First-principles data

| crystal | space group | system | theory | density of states within about 0.4 eV of the Fermi level [states/eV per atom] |
|---|---|---|---|---|
| hexagonal Sc2AgTiN4 | P-6m2, no. 187 | - | PBEsol | 0.213 |
| hexagonal SrAlSi | P-6m2, no. 187 | Cd incorporated on the Al sublattice (Cd_{Al}), site fraction 1/8 | LDA | 0.390 |
| A15 Mo3Si | - | - | LDA | 0.475 |
| trigonal Hf2TiCN2 | P3m1, no. 156 | P incorporated on the C sublattice (P_{C}), site fraction 1/4 | r2SCAN | 0.285 |